Simulation summary

Ba4Nb2O9 in P63/m, #176, interstitial boron (B_{i}) by r2SCAN → binding energy of one added B atom -1.76 eV, volume that one added B atom takes up 7.8 Å³, change of the cell's net moment with one B atom added 1 μB
NiPtSi2 in P21/m, interstitial B by r2SCAN → binding energy of one added B atom -1.72 eV, volume that one added B atom takes up 8.5 Å³, change of the cell's net moment with one B atom added 0.00 μB
Ti4Ga2AlGe5 in I-4m2, #119, interstitial boron (B_{i}) by r2SCAN → binding energy of one added B atom -1.20 eV, volume that one added B atom takes up 10.4 Å³, change of the cell's net moment with one B atom added 0.00 μB
Mg3Te2Se in Cc, #9, interstitial boron (B_{i}) by r2SCAN+rVV10 → binding energy of one added B atom -4.41 eV, volume that one added B atom takes up -1.5 Å³, change of the cell's net moment with one B atom added 1 μB